{"formula": "baddeleyite-type HfO₂", "case": "point defect Ag_Hf, charge -1, atom: Ag with 4 O at 1.96 to 2.04 Å, part of the defect", "xc": "r2SCAN ΔSCF", "remark": "such values missed their lab check, which had only other elements; less sure, as charge may have moved towards the hole", "Ag 3d core-level binding energy shift relative to substitutional Ag on the Hf site in charge state -3 [eV]": 4.14, "final-state contribution to the Ag 3d core-level shift relative to Ag on the Hf site in charge state -3 [eV]": -2.04}
{"formula": "wurtzite ZnO", "sg": "P63mc", "case": "Ag on Zn's site next to S on O's site, charge +3, atom: Ag with 3 O at 2.27 to 2.73 Å, 1 S at 2.32 Å and 4 Zn at 2.54 to 2.81 Å, part of the defect", "xc": "PBEsol ΔSCF on r2SCAN geometries", "remark": "such values missed their lab check, which had only other elements", "Ag 3d core-level binding energy shift relative to substitutional Ag on the Zn site in charge state -1 [eV]": 3.44}
{"formula": "β-Si₃N₄", "case": "point defect Agᵢ, charge -1, atom: Ag with 5 Si at 2.51 to 3.08 Å and 9 N at 2.52 to 2.97 Å, part of the defect", "xc": "r2SCAN ΔSCF", "remark": "such values missed their lab check, which had only other elements", "Ag 3d core-level binding energy shift relative to substitutional Ag on the Si site in charge state -3 [eV]": 2.52, "initial-state term of ΔEB(Ag 3d) (reference: Ag on the Si site, defect charge -3) [eV]": 2.65, "final-state contribution to the Ag 3d core-level shift relative to Ag on the Si site in charge state -3 [eV]": -0.13}